Within r2SCAN, the Ge_La-Ge_La associate in hexagonal lanthanum sesquioxide (q = -2, 4-fold coordinated O site, host O–La bond lengths 2.37–2.45 Å) is found to have a Bader charge of La (one atom 3.3 Å from the defect's centre) of 2.10 e, a Bader charge of O (one atom 3.3 Å from the defect's centre) of -1.37 e, a Bader charge of O (one atom 3.5 Å from the defect's centre) of -1.41 e, a Bader charge of La (mean over 2 atoms 3.6 Å from the defect's centre) of 2.07 e, a Bader charge of O (mean over 2 atoms 3.9 Å from the defect's centre) of -1.38 e and a Bader charge of O (one atom 4.4 Å from the defect's centre) of -1.41 e.
Within r2SCAN, La_Mo in Mo3Si (trimolybdenum silicide) (space group Pm-3n, #223) is found to have a Bader charge of La of 0.64 e, a magnetic moment of La of 0 μB, a relaxation volume of 13.3 Å³, a shortest La-Mo distance of 2.49 Å and a shortest La-Si distance of 2.86 Å.